| Formula | Space group | Functional | Average distance d_avg from Rh to the 5 nearest atoms [Å] |
|---|---|---|---|
| Mg2La4IrRh5Ga8 | Fmm2 | r2SCAN | 2.602 |